{"formula": "amorphous HfO2 with 6.7 OH/nm²", "case": "reaction ZnEt2 → ZnEt* + Et* (ZnEt2 = diethylzinc), 1.19 nm² periodic slab model", "xc": "ωB97M-V//r2SCAN+rVV10", "remark": "not checked against measurements; one patch of a glass that a learned potential made", "E(adsorbed products) − E(separated reactants), with the surface annealed [eV]": -0.75}